r2SCAN+rVV10 run on MgCl2(10-14) surface, ligand transfer Cl* + Zn(C2H5)2 → C2H5* + ZnCl(C2H5), which hands C2H5 to a top Mg atom (originally bonded to 5 Cl), simulation cell with a 1.56 nm² cross-section parallel to the surface (remark: the product has a lower form) finished: equilibrium length of the newly formed C-Mg bond in the optimized product structure = 2.11 angstrom